Calculated properties

Compound; Space group; Method; Remark; E_f [eV per atom]
InGaAlAs3; Cc, No. 9; r2SCAN+D3(BJ)-ATM; -; -0.5
Ga2B4As3Bi3; P3m1, No. 156; MACE-MPA-0 (machine-learned potential); -; 0.3
Hf2GaC; R3m, No. 160; mBEEF; -; -0.8
Rb2AlGaSiGe; Cm; WC; doubtful: it includes the strain energy of another functional's geometry; -0.1
PbSbO2F; P21/m, No. 11; SevenNet-0 (machine-learned potential); -; -1.6
SrMg4SO4; C2/m, No. 12; r²SCAN; -; -2.5
Ti2NiPt; P4mm; SCAN; doubtful: it includes the strain energy of another functional's geometry; -0.7
NbVCN; P-6m2, No. 187; AM05; doubtful: it includes the strain energy of another functional's geometry; -0.7
MgCu5; P6/mmm, No. 191; r2SCAN+rVV10; -; 0.0
Au6LiAgZn4; I4/mmm, No. 139; r²SCAN; -; -0.3
LaNiGe2; R-3m, No. 166; r2SCAN+rVV10; -; -0.7
Zr6Sn2O; Fm-3m; HSE; -; -0.9
InSbSnS; R3m; GGA-PBEsol; -; -0.2
SrYIn4; I-4m2, No. 119; DFT-LDA; -; -0.4
Hg4ZnSe2Te3; R3m, No. 160; PET-OMat-S (machine-learned potential); -; -0.2
Pb3Hg2Se5; R3m; optB88-vdW; -; -0.3
Si2Se3O; C2, No. 5; rSCAN; doubtful: it includes the strain energy of another functional's geometry; -1.0
ZrTaV2Ge2; P4mm, No. 99; WC; doubtful: it includes the strain energy of another functional's geometry; -0.6
LaIn4AgS8; R3m, No. 160; HSE; -; -0.9
HfZnNi; I4mm, No. 107; GGA-PBEsol; -; -0.3
Fr2CdTe2; Ibam, No. 72; r2SCAN+D3(BJ)-ATM; doubtful: it includes the strain energy of another functional's geometry; -1.0
RhAuAg4; Pmmm, No. 47; SevenNet-0 (machine-learned potential); -; 0.1
InGa6P4Sb3; Cm, No. 8; PET-OMat-S+D3(BJ) (machine-learned potential); -; -0.2
Ta2Ru3In; P4/mmm, No. 123; GGA-PBEsol; -; -0.3